crystal  space group  case  method  remark  result
BaCuF6  R-3m  neutral Ba vacancy, Ba-rich  r²SCAN  Another defect let the crystal relax to a form that is 7 meV per atom lower, so the crystal may be unstable, though in a metal so small a gain may come from the sampling of k-points  defect formation enthalpy ΔH$_f$ 14.31 eV
ZnWO3F2  Cmcm  Cl on O's site, site 8f at 0 0.16 0.11, in the growth that favours it most  r2SCAN with HSE06 band edges  -  formation energy at the VBM for charge state +1 -2.27 eV; formation energy at the VBM for charge state 0 1.56 eV; formation energy at the VBM for charge state -1 6.46 eV
orthorhombic Co$_5$B$_{16}$  Pmma  neutral cobalt monovacancy (VCo), Wyckoff 4i, x = 0.15, y = 0, z = 0.43, cobalt-rich growth  r²SCAN  -  defect formation enthalpy ΔH$_f$ 1.89 eV
cubic ordered Mg$_{0.75}$Hg$_{0.25}$S(110) surface  P$\bar{4}$3m  outermost layer MgHgS$_2$, subsurface Mg$_2$S$_2$, from the bulk band edges  r²SCAN  -  ionisation energy 6.73 eV
Ru$_{0.5}$Co$_{0.5}$Ga  Pm$\bar{3}$m  random solid solution  r²SCAN  -  heat of formation -0.26 eV atom⁻¹
BaMg2Bi2  P-3m1  interstitial Ba, in the growth that favours it most  r2SCAN+rVV10 with HSE06 band edges  further charges may be stable  E$_{form}$ (E$_F$ at midgap) 1.64 eV
m-HfO$_2$  -  niobium–carbon defect pair (NbHf–CO)  HSE06  C_O–Nb_Hf(+5) may not be converged  metastable ε(+6/+5) − E$_v$ 1.24 eV; metastable E$_c$ − ε(+6/+5) 4.44 eV
orthorhombic Y$_5$Ir$_2$In$_4$(010) surface  Pbam  outermost layer a half layer of Y, subsurface In  r²SCAN  -  surface formation energy 1.15 J m⁻²